DFT results

| Formula | Symmetry | Case | Functional | Remark | Atomic volume [Å3/atom] |
|---|---|---|---|---|---|
| ordered AlP<sub>0.5</sub>As<sub>0.5</sub> | P3m1 | - | PBE+D3(BJ) | - | 21.5 |
| Al<sub>2</sub>B<sub>2</sub>Sb<sub>3</sub>P | P-6m2 | - | r2SCAN+D3(BJ) | doubtful: it relaxed to a cell whose proportions differ from the given one's by over 8% | 21.8 |
| GaNbCS | R3m | - | GGA-PBEsol | - | 13.4 |
| ordered Cd<sub>0.5</sub>Zn<sub>0.5</sub>Te | P3m1 | -1.6% biaxial strain in the (0001) plane | PET-OMat-S (machine-learned potential) | - | 32.1 |